Calculated properties

Q: What does r²SCAN give for LaKCs$_2$F$_6$ (Fm-3m)?
A: The density is 4.05 g/cm³, the energy above competing phases is 34 meV/atom and the cohesive energy is 4.67 eV/atom.

Q: What does HSE give for MoTi$_3$Y$_2$O$_{12}$ (P-1)?
A: The computed least direct gap is 3.98 eV.

Q: What does r²SCAN give for Ni4Ga3 (R-3)?
A: The formation energy is -0.34 eV per atom.

Q: What does linear response in r²SCAN give for Rh$_8$MgY$_2$Li (P-4m2)?
A: The electron-phonon coupling λ is 0.94.

Q: What does r²SCAN give for CaTlI$_3$ (Cmcm)?
A: The hole mass in the heaviest direction is 2.64 mₑ, the holes' distance to the next band at their edge is 0.14 eV, the electrons' least distance to the next band, among the states near their edge is 0.29 eV and the holes' least distance to the next band, among the states near their edge is 0.00 eV.

Task: estimate the r²SCAN+rVV10 with independent particles and HSE06's gap, at long wavelengths result for CsBr2F (P4/mmm).
Answer: long-wave birefringence by independent particles 0.765 and long-wave refractive index by independent particles 1.85

Q: What does r²SCAN+rVV10 give for Hg$_6$CaCl$_8$ (R-3)?
A: The formation energy is -1.01 eV per atom.

Q: What does r²SCAN give for AlCs$_2$H$_5$ (P4/mmm)?
A: The electronic permittivity is 3.02, the lowest optical vibration at Γ is 54 cm⁻¹ and the highest vibration at Γ, with the longitudinal shift is 1510 cm⁻¹.

Q: What does the Bethe-Salpeter equation (on r²SCAN's bands) give for KNH2 (P21/m)?
A: The binding energy of the lowest singlet exciton by the Bethe-Salpeter equation is 0.961 eV, the height of the first bright exciton above the lowest singlet is 0.000 meV, the total oscillator strength of the first bright exciton is 1.39 per nm³, the best-polarised oscillator strength of the first bright exciton is 4.2 per nm³ and the height of the lowest singlet exciton above the lowest triplet is 253.2 meV.

Q: What does r²SCAN, from the Fermi surface give for Ni5Al3 (Cmmm)?
A: The mean plasma frequency is 4.06 eV.

Task: estimate the r²SCAN result for LiRbSe (P4/nmm).
Answer: electronic permittivity 3.78

Task: estimate the GGA-PBEsol result for InRhTh (P-62m).
Answer: net magnetic moment 0.00 μB per atom